Calculated properties

Within r²SCAN, polar Pca2₁ ZrO₂ with cation-site fractions of 3.12% Si and 3.12% Ce (relaxed lattice parameters and positions (zero stress), one Zr₃₀SiCeO₆₄ SQS, no configurational averaging) (remark: not checked against measurements) is found to have an average high-frequency dielectric constant ε_∞ of 5.04.

Within harmonic transition-state theory on RPBE//rev-vdW-DF2, the reaction Hf(N(CH3)2)3(Cp)* → Hf(cyclo[CCHCHCHCH])(N(CH3)2)3* + H* on Hf/N-terminated HfN(100) is found to have a common logarithm of the reaction probability per molecule striking the surface from the gas at 300 °C of -21.3.